Calculated properties

compound; space group; functional; ΔE_mix vs. I4/mmm BaO2 and I4/mmm SrO2 [meV per atom]
ordered Ba0.5Sr0.5O2; Cmmm; HSE06; 29.84